Calculated properties

ordered Zr0.5Ti1.5CS(11-20) surface (space group P3m1, trigonal), 6.5 Å thick film by GGA-PBEsol → electronic density of states near the Fermi level (within about 0.2 eV) 0.575 states/eV per atom
InGa2Te4(101) surface (space group I-42m, tetragonal), 10.9 Å thick film by r2SCAN+SOC (remark: doubtful: it includes the strain energy of another functional's geometry) → surface energy 0.25 J/m^2
La2Pd4AgSi3 (space group P-4m2, tetragonal) by HSE → electronic density of states near the Fermi level (within about 0.4 eV) 0.426 states/eV per atom
SrReF6 (space group Fm-3m, cubic) by GGA-PBEsol → cell volume per atom 20.5 Å3/atom
Al2O3(10-10) surface (space group P63/mmc, hexagonal), 7.8 Å thick film by GGA-PBEsol → electron affinity 3.53 eV; vs experiment: Al2O3 (amorphous): electron affinity = 3 eV
Mg2PdAu8(110) surface (space group C2/m, monoclinic), 7.8 Å thick film by HSE → computed bandgap 0.00 eV
NiCuTe (space group F-43m, cubic), neutral missing tellurium atom (v_Te), vs. pure elements, 24 atoms/cell by HSE (remark: doubtful: it includes the strain energy of another functional's geometry) → formation energy 3.46 eV
Co2Ti3Ge4 (space group C2/m, monoclinic) by r2SCAN+rVV10 (remark: doubtful: it includes the strain energy of another functional's geometry) → enthalpy of formation -0.46 eV atom⁻¹